{"formula": "Hf2TaMoSi2", "sg": "Pmc2_1, orthorhombic", "case": "(110) surface, 9.7 Å film", "xc": "r2SCAN", "calculated band gap [eV]": 0.00}
{"formula": "H2PbAlO2F3", "sg": "P-1", "case": "(010) surface, 11.6 Å film", "xc": "HSE06", "calculated band gap [eV]": 5.39}
{"formula": "PbSn2SSe2", "sg": "I4/mmm, tetragonal", "case": "(110) surface, 11.8 Å film", "xc": "LDA", "calculated band gap [eV]": 0.54}
{"formula": "MoCo2Pt", "case": "(100) film, about 7 Å thick, with Rh for the outermost Co", "xc": "HSE06", "calculated band gap [eV]": 0.00}
{"formula": "Cs2NaCrF6", "sg": "Fm-3m", "case": "(110) surface, 12.2 Å film", "xc": "LDA+U", "calculated band gap [eV]": 2.88}
{"formula": "WTiO4", "sg": "Pmc2_1, orthorhombic", "case": "(110) surface, 7.2 Å film", "xc": "BLYP", "remark": "doubtful: the gap is so narrow that the bands may be crossed or inverted", "calculated band gap [eV]": 0.13}
{"formula": "Nb4NiInC2", "sg": "P-6m2, hexagonal", "case": "(11-20) surface, 7.8 Å film", "xc": "HSE06", "calculated band gap [eV]": 0.00}
{"formula": "Ca2CdI6", "sg": "C2/m, monoclinic", "case": "two-dimensional (2D) nanosheet, 1 layer", "xc": "HSE06+D3", "calculated band gap [eV]": 3.87}
{"formula": "ZnSnSCl2", "sg": "Cmcm, orthorhombic", "xc": "DSH", "calculated band gap [eV]": 3.54}
{"formula": "CaPd2In7", "sg": "I4/mmm, tetragonal", "case": "(100) surface, 6.9 Å film", "xc": "HSE06", "calculated band gap [eV]": 0.00}
{"formula": "Ta2Se3", "sg": "P2_1/m, monoclinic", "case": "(010) surface, 10.1 Å film", "xc": "HSE06", "calculated band gap [eV]": 0.51}
{"formula": "β-SrCN2", "case": "(10-10) surface, 6.8 Å film", "xc": "LDA", "calculated band gap [eV]": 1.83}